Simulation summary

formula, symmetry, theory, result
Hf₂GaAl, Amm2, DFT (r2SCAN), "unscreened plasma energy of the conduction electrons 5.10 eV; minimum principal-axis bare plasma energy ħω_p,min 3.82 eV; lowest bulk plasmon energy 17.09 eV; solar absorptance of an opaque sample 47 %; daylight transmittance of a 10 nm film 30 %; hyperbolic window width 0.00 eV"
La₄SiSbS₂, P2/m, r²SCAN+rVV10, "unscreened plasma energy of the conduction electrons 3.15 eV; minimum principal-axis bare plasma energy ħω_p,min 3.06 eV; lowest bulk plasmon energy 11.49 eV; solar absorptance of an opaque sample 65 %; daylight transmittance of a 10 nm film 50 %; hyperbolic window width 0.00 eV"
MgNiAl₃, P2₁/m, DFT (r2SCAN), "unscreened plasma energy of the conduction electrons 5.87 eV; minimum principal-axis bare plasma energy ħω_p,min 4.82 eV; lowest bulk plasmon energy 15.62 eV; LSPR quality factor −ε′/ε″ (λ = 633 nm) 0.27; solar absorptance of an opaque sample 31 %; daylight transmittance of a 10 nm film 16 %"
Ni₈Ga, I4/mmm, DFT (r2SCAN), "unscreened plasma energy of the conduction electrons 5.66 eV; minimum principal-axis bare plasma energy ħω_p,min 5.60 eV; lowest bulk plasmon energy 11.81 eV; LSPR quality factor −ε′/ε″ (λ = 633 nm) 0.53; solar absorptance of an opaque sample 29 %; daylight transmittance of a 10 nm film 22 %"
Ni₉IrGe₂, P4/mmm, DFT (r2SCAN), "unscreened plasma energy of the conduction electrons 3.54 eV; minimum principal-axis bare plasma energy ħω_p,min 3.00 eV; lowest bulk plasmon energy 17.91 eV; LSPR quality factor −ε′/ε″ (λ = 633 nm) 0.52; solar absorptance of an opaque sample 32 %; daylight transmittance of a 10 nm film 19 %"
Ca₃NiIn₃Ge₂, P6̄2m, DFT (r2SCAN), "unscreened plasma energy of the conduction electrons 3.16 eV; minimum principal-axis bare plasma energy ħω_p,min 3.00 eV; lowest bulk plasmon energy 12.84 eV; solar absorptance of an opaque sample 45 %; daylight transmittance of a 10 nm film 20 %; hyperbolic window width 0.00 eV"
YScInAl, P4mm, DFT (r2SCAN), "unscreened plasma energy of the conduction electrons 3.36 eV; minimum principal-axis bare plasma energy ħω_p,min 3.15 eV; lowest bulk plasmon energy 13.23 eV; LSPR quality factor −ε′/ε″ (λ = 633 nm) 0.04; solar absorptance of an opaque sample 42 %; daylight transmittance of a 10 nm film 20 %"
BaMg₃Ga₂, Immm, DFT (r2SCAN), "unscreened plasma energy of the conduction electrons 3.44 eV; minimum principal-axis bare plasma energy ħω_p,min 2.72 eV; lowest bulk plasmon energy 11.00 eV; solar absorptance of an opaque sample 41 %; daylight transmittance of a 10 nm film 13 %; hyperbolic window width 0.00 eV"
TmNi₄Au, F4̄3m, DFT (r2SCAN), unscreened plasma energy of the conduction electrons 3.30 eV; LSPR quality factor −ε′/ε″ (λ = 633 nm) 0.43; solar absorptance of an opaque sample 36 %; daylight transmittance of a 10 nm film 22 %; average interband dielectric loss factor ε″ over the 800–2500 nm band 49
MgPt₂Si₂, C2/m, DFT (r2SCAN), "unscreened plasma energy of the conduction electrons 4.58 eV; minimum principal-axis bare plasma energy ħω_p,min 3.95 eV; lowest bulk plasmon energy 17.67 eV; solar absorptance of an opaque sample 49 %; daylight transmittance of a 10 nm film 29 %; hyperbolic window width 0.00 eV"
SrHfRh, P4/nmm, DFT (r2SCAN), "unscreened plasma energy of the conduction electrons 2.91 eV; minimum principal-axis bare plasma energy ħω_p,min 1.65 eV; lowest bulk plasmon energy 11.56 eV; solar absorptance of an opaque sample 51 %; daylight transmittance of a 10 nm film 32 %; hyperbolic window width 0.00 eV"
CaNiPt, Imma, DFT (r2SCAN), "unscreened plasma energy of the conduction electrons 3.98 eV; minimum principal-axis bare plasma energy ħω_p,min 3.68 eV; lowest bulk plasmon energy 10.33 eV; LSPR quality factor −ε′/ε″ (λ = 633 nm) 0.39; solar absorptance of an opaque sample 38 %; daylight transmittance of a 10 nm film 31 %"
Cr₂Fe₃Ge₂, R3m, DFT (r2SCAN), "unscreened plasma energy of the conduction electrons 2.43 eV; minimum principal-axis bare plasma energy ħω_p,min 1.46 eV; lowest bulk plasmon energy 18.49 eV; solar absorptance of an opaque sample 44 %; daylight transmittance of a 10 nm film 22 %; hyperbolic window width 0.00 eV"
LaPdCu₂, Cmcm, DFT (r2SCAN), "unscreened plasma energy of the conduction electrons 3.90 eV; minimum principal-axis bare plasma energy ħω_p,min 2.82 eV; lowest bulk plasmon energy 11.87 eV; LSPR quality factor −ε′/ε″ (λ = 633 nm) 0.18; solar absorptance of an opaque sample 41 %; daylight transmittance of a 10 nm film 29 %"
La₆RuAg₅, Cmmm, DFT (r2SCAN), "unscreened plasma energy of the conduction electrons 3.58 eV; minimum principal-axis bare plasma energy ħω_p,min 3.33 eV; lowest bulk plasmon energy 10.71 eV; solar absorptance of an opaque sample 42 %; daylight transmittance of a 10 nm film 26 %; hyperbolic window width 0.00 eV"
Zr₂Ru, Cmcm, DFT (r2SCAN), "unscreened plasma energy of the conduction electrons 4.11 eV; minimum principal-axis bare plasma energy ħω_p,min 3.49 eV; lowest bulk plasmon energy 13.04 eV; solar absorptance of an opaque sample 40 %; daylight transmittance of a 10 nm film 17 %; hyperbolic window width 0.00 eV"
ZrZn₂, P6₃/mmc, DFT (r2SCAN), "unscreened plasma energy of the conduction electrons 2.67 eV; minimum principal-axis bare plasma energy ħω_p,min 1.96 eV; lowest bulk plasmon energy 14.48 eV; solar absorptance of an opaque sample 47 %; daylight transmittance of a 10 nm film 29 %; hyperbolic window width 0.00 eV"
Zr₂Co₂Ag, P4/mbm, DFT (r2SCAN), "unscreened plasma energy of the conduction electrons 2.92 eV; minimum principal-axis bare plasma energy ħω_p,min 2.75 eV; lowest bulk plasmon energy 13.69 eV; solar absorptance of an opaque sample 43 %; daylight transmittance of a 10 nm film 19 %; hyperbolic window width 0.00 eV"
PtAu₂Sb₆, P3̄1m, r²SCAN+rVV10, "unscreened plasma energy of the conduction electrons 4.27 eV; minimum principal-axis bare plasma energy ħω_p,min 4.07 eV; lowest bulk plasmon energy 15.70 eV; LSPR quality factor −ε′/ε″ (λ = 633 nm) 0.29; solar absorptance of an opaque sample 32 %; daylight transmittance of a 10 nm film 14 %"
Y₄Al₂O, I4/mmm, DFT (r2SCAN), "unscreened plasma energy of the conduction electrons 1.62 eV; minimum principal-axis bare plasma energy ħω_p,min 1.50 eV; lowest bulk plasmon energy 12.34 eV; LSPR quality factor −ε′/ε″ (λ = 633 nm) 0.22; solar absorptance of an opaque sample 47 %; daylight transmittance of a 10 nm film 35 %"
VAu₂, Immm, DFT (r2SCAN), unscreened plasma energy of the conduction electrons 2.58 eV; lowest bulk plasmon energy 11.46 eV; solar absorptance of an opaque sample 49 %; daylight transmittance of a 10 nm film 24 %; average interband dielectric loss factor ε″ over the 800–2500 nm band 24
Ca2Au6In3, Cmmm, DFT (r2SCAN), "unscreened plasma energy of the conduction electrons 5.71 eV; minimum principal-axis bare plasma energy ħω_p,min 5.43 eV; lowest bulk plasmon energy 10.74 eV; LSPR quality factor −ε′/ε″ (λ = 633 nm) 1.3; solar absorptance of an opaque sample 24 %; daylight transmittance of a 10 nm film 29 %"
NiPdAs, P6̄2m, DFT (r2SCAN), "unscreened plasma energy of the conduction electrons 4.00 eV; minimum principal-axis bare plasma energy ħω_p,min 3.94 eV; solar absorptance of an opaque sample 44 %; daylight transmittance of a 10 nm film 26 %; average interband dielectric loss factor ε″ over the 800–2500 nm band 26"
HfRhPdIn, F4̄3m, DFT (r2SCAN), unscreened plasma energy of the conduction electrons 4.87 eV; lowest bulk plasmon energy 13.24 eV; solar absorptance of an opaque sample 46 %; daylight transmittance of a 10 nm film 41 %; average interband dielectric loss factor ε″ over the 800–2500 nm band 26
Nd3Ga, Pm-3m, DFT (r2SCAN), unscreened plasma energy of the conduction electrons 4.07 eV; lowest bulk plasmon energy 12.54 eV; LSPR quality factor −ε′/ε″ (λ = 633 nm) 0.18; solar absorptance of an opaque sample 38 %; daylight transmittance of a 10 nm film 17 %; average interband dielectric loss factor ε″ over the 800–2500 nm band 34
W₃Ru, Pm3̄n, DFT (r2SCAN), unscreened plasma energy of the conduction electrons 4.34 eV; lowest bulk plasmon energy 11.72 eV; LSPR quality factor −ε′/ε″ (λ = 633 nm) 0.04; solar absorptance of an opaque sample 32 %; daylight transmittance of a 10 nm film 12 %; average interband dielectric loss factor ε″ over the 800–2500 nm band 75
Ca₂Bi₃, Immm, r²SCAN+rVV10, "unscreened plasma energy of the conduction electrons 4.90 eV; minimum principal-axis bare plasma energy ħω_p,min 1.44 eV; lowest bulk plasmon energy 12.08 eV; solar absorptance of an opaque sample 48 %; daylight transmittance of a 10 nm film 29 %; hyperbolic window width 0.89 eV"
Ca4AlP, P2/c, DFT (r2SCAN), "unscreened plasma energy of the conduction electrons 1.23 eV; minimum principal-axis bare plasma energy ħω_p,min 0.52 eV; lowest bulk plasmon energy 10.73 eV; LSPR quality factor −ε′/ε″ (λ = 633 nm) 0.00; solar absorptance of an opaque sample 59 %; daylight transmittance of a 10 nm film 52 %"
TbCuGe, P63mc, DFT (r2SCAN), "unscreened plasma energy of the conduction electrons 2.55 eV; minimum principal-axis bare plasma energy ħω_p,min 1.63 eV; lowest bulk plasmon energy 14.94 eV; LSPR quality factor −ε′/ε″ (λ = 633 nm) 0.33; solar absorptance of an opaque sample 47 %; daylight transmittance of a 10 nm film 32 %"
CaHfPd₂, P4/mmm, DFT (r2SCAN), "unscreened plasma energy of the conduction electrons 4.91 eV; minimum principal-axis bare plasma energy ħω_p,min 4.36 eV; lowest bulk plasmon energy 11.31 eV; LSPR quality factor −ε′/ε″ (λ = 633 nm) 0.71; solar absorptance of an opaque sample 39 %; daylight transmittance of a 10 nm film 47 %"
YSc₂Al, Immm, DFT (r2SCAN), "unscreened plasma energy of the conduction electrons 2.89 eV; minimum principal-axis bare plasma energy ħω_p,min 2.49 eV; lowest bulk plasmon energy 12.93 eV; LSPR quality factor −ε′/ε″ (λ = 633 nm) 0.03; solar absorptance of an opaque sample 45 %; daylight transmittance of a 10 nm film 26 %"
Rh₆AuIn₅, Cmmm, DFT (r2SCAN), "unscreened plasma energy of the conduction electrons 4.03 eV; minimum principal-axis bare plasma energy ħω_p,min 3.96 eV; lowest bulk plasmon energy 12.26 eV; LSPR quality factor −ε′/ε″ (λ = 633 nm) 0.03; solar absorptance of an opaque sample 45 %; daylight transmittance of a 10 nm film 25 %"